Simulation summary

Crystal & Case & Method & Remark & Result \\
\hline
CH$_{2}$ adsorbed on the MeCp-precovered Rh(111) surface (1.9 MeCp/nm²) & simulation cell of 1.57 nm² in the surface plane & optB88-vdW//rev-vdW-DF2 & the same calculation in rev-vdW-DF2 missed its lab check on clean surfaces & formation energy (reference species: CH$_{4}$(g), H$_{2}$(g)) 0.83 eV \\
CH$_{2}$CH$_{2}$CO adsorbed on the Ir (100) facet & - & optB88-vdW//rev-vdW-DF2 & the same calculation in rev-vdW-DF2 missed its lab check & formation energy w.r.t. CH$_{4}$(g) + H$_{2}$O(g) + H$_{2}$(g) 2.04 eV \\